cesium technetium fluoride Cs<sub>2</sub>TcF<sub>6</sub> in P-3m1, (11-20) face, 6.2 Å thick layer | hybrid DFT (HSE06) (remark: doubtful: the average over energy may be far from the value at the Fermi level itself, and can even change the other way) | DOS within ~0.2 eV of E<sub>F</sub>: 0.603 states/eV per atom
zirconium platinum nitride Zr<sub>3</sub>PtN in Cmcm | hybrid DFT (HSE06) | DOS within ~0.2 eV of E<sub>F</sub>: 0.395 states/eV per atom
intermetallic Hf<sub>2</sub>TaRu(1 1 0) surface in P4/mmm, 6.8 Å thick layer | DFT (PBEsol) | DOS within ~0.2 eV of E<sub>F</sub>: 0.973 states/eV per atom
CaMnSb2 in P4/nmm, (100) surface, 4.3 Å film | mBEEF (remark: not the ground state) | DOS within ~0.2 eV of E<sub>F</sub>: 0.405 states/eV per atom | maximum local spin moment: 3.820 Bohr magnetons
UCu2Ge2 in I4/mmm, (100) surface, 4.0 Å film | hybrid DFT (HSE06) | DOS within ~0.2 eV of E<sub>F</sub>: 0.340 states/eV per atom | spin polarization near E<sub>F</sub>: 9.58 % | maximum local spin moment: 2.637 Bohr magnetons
intermetallic Ti<sub>5</sub>RuFe<sub>4</sub>(1 1 0) surface in P4/mmm, 8.3 Å thick layer | DFT (r2SCAN) | DOS within ~0.2 eV of E<sub>F</sub>: 0.753 states/eV per atom
hafnium tungsten silicide Hf<sub>2</sub>WSi<sub>2</sub> in P4/mbm, (1 0 0) face, 13.2 Å thick layer | DFT (r2SCAN) | DOS within ~0.2 eV of E<sub>F</sub>: 0.603 states/eV per atom
intermetallic Pd<sub>2</sub>NiAu<sub>3</sub>Sn<sub>6</sub>(1 1 0) surface in C2/m, 8.1 Å thick layer | optB86b-vdW | DOS within ~0.2 eV of E<sub>F</sub>: 0.552 states/eV per atom
HfN in P63/mmc, (10-10) surface, 5.4 Å film | MS-B86bl (remark: doubtful: the average over energy may be far from the value at the Fermi level itself, and can even change the other way) | DOS within ~0.2 eV of E<sub>F</sub>: 0.465 states/eV per atom
intermetallic Ta<sub>5</sub>W<sub>4</sub>Ru(1 1 0) surface in P4/mmm, 4.5 Å thick layer | r2SCAN+SOC | DOS within ~0.2 eV of E<sub>F</sub>: 1.223 states/eV per atom
intermetallic CoPt(0 0 1) surface in P4/nmm, 14.4 Å thick layer | hybrid DFT (HSE06) (remark: doubtful: the cells may be in different spin or electronic states, so their differences needn't come from the stated change) | DOS within ~0.2 eV of E<sub>F</sub>: 0.344 states/eV per atom | spin polarization near E<sub>F</sub>: -29.63 % | maximum local spin moment: 2.270 Bohr magnetons
bcc chromium(3 1 1) surface, 6.4 Å thick layer | hybrid DFT (HSE06) | DOS within ~0.2 eV of E<sub>F</sub>: 0.567 states/eV per atom
yttrium nickel nitride Y<sub>2</sub>NiN<sub>2</sub> in I4/mmm | EV93 | DOS within ~0.2 eV of E<sub>F</sub>: 0.249 states/eV per atom
MgTi2Ir2, (101) film, about 11 Å thick (on the ordered crystal's own axes) | DFT-LDA | DOS within ~0.2 eV of E<sub>F</sub>: 0.779 states/eV per atom
intermetallic Mg<sub>3</sub>ZnAl(1 1 0) surface in C2/m, 8.3 Å thick layer | rev-vdW-DF2 | DOS within ~0.2 eV of E<sub>F</sub>: 0.476 states/eV per atom
molybdenum vanadium oxide Mo<sub>2</sub>VO<sub>6</sub> in P4<sub>2</sub>/mnm, (0 0 1) face, 16.6 Å thick layer | DFT (r2SCAN) (remark: doubtful: the cell's symmetry or starting geometry may have kept it from a lower structure) | DOS within ~0.2 eV of E<sub>F</sub>: 0.278 states/eV per atom | spin polarization near E<sub>F</sub>: 25.57 % | maximum local spin moment: 1.282 Bohr magnetons
Hf2ZrIrN in Cmcm, (110) surface, 12.4 Å film | GAM | DOS within ~0.2 eV of E<sub>F</sub>: 0.661 states/eV per atom
iridium silver germanide IrAgGe<sub>2</sub> in Pmn2<sub>1</sub>, (1 0 0) face, 3.7 Å thick layer | DFT (PBEsol) | DOS within ~0.2 eV of E<sub>F</sub>: 0.655 states/eV per atom
ordered Mg<sub>0.8</sub>Zn<sub>0.2</sub>In in P4/mmm | DFT (PBEsol) (remark: doubtful) | DOS within ~0.2 eV of E<sub>F</sub>: 0.372 states/eV per atom
intermetallic WPd<sub>5</sub>Cu<sub>4</sub>(1 1 0) surface in P4/mmm, 7.9 Å thick layer | r2SCAN+SOC | DOS within ~0.2 eV of E<sub>F</sub>: 0.660 states/eV per atom
Ba<sub>6</sub>O<sub>5</sub>F(0 1 0) surface in C2/m, 17.4 Å thick layer | HISS | DOS within ~0.2 eV of E<sub>F</sub>: 0.257 states/eV per atom
intermetallic Hf<sub>5</sub>Co<sub>4</sub>Pd(1 1 0) surface in P4/mmm, 8.8 Å thick layer | hybrid DFT (HSE06) | DOS within ~0.2 eV of E<sub>F</sub>: 0.409 states/eV per atom | spin polarization near E<sub>F</sub>: 18.06 % | maximum local spin moment: 1.773 Bohr magnetons
intermetallic MnIr<sub>2</sub>Al<sub>3</sub>(1 0 1) surface in P4/mmm, 11.2 Å thick layer | HSE12 | DOS within ~0.2 eV of E<sub>F</sub>: 0.213 states/eV per atom | spin polarization near E<sub>F</sub>: -13.50 % | maximum local spin moment: 4.226 Bohr magnetons
indium gold arsenide InAuAs<sub>2</sub> in C2/m, (0 1 0) face, 7.4 Å thick layer | hybrid DFT (HSE06) | DOS within ~0.2 eV of E<sub>F</sub>: 0.328 states/eV per atom